## tetragonal lead titanium oxide, Er substituting for Ti
DD-RSH-CAM results
remark: this method missed its lab check on levels
emission width at 300 K (electron capture at charge 0): 0.57 eV

## normal spinel magnesium aluminium oxide, Sb substituting for Mg
DD-RSH-CAM results
emission width at 300 K (electron capture at charge +2): 0.86 eV

## cubic AlGa$_{3}$P$_{4}$ in No. 215, Cr substituting for Ga, ordered phase of the alloy
DD-RSH-CAM results
remark: this method missed its lab check on levels
emission width at 300 K (electron capture at charge 0): 0.27 eV

## In3AlAs4 in P-43m, Ir on In's site, an ordered alloy
DD-RSH-CAM results
emission width at 300 K (electron capture at charge +1): 0.25 eV

## cadmium(II) telluride (CdTe), Mo substituting for Cd
HSE06 results
emission width at 300 K (hole capture at charge 0): 0.28 eV

## ZrSiO4 in I41/amd, Pd on Si's site
DD-RSH-CAM results
emission width at 300 K (hole capture at charge -2): 0.72 eV

## rhombohedral BaTiO3 in R3m, Sb on Ti's site
HSE06 results
remark: this method missed its lab check on levels
emission width at 300 K (hole capture at charge 0): 0.67 eV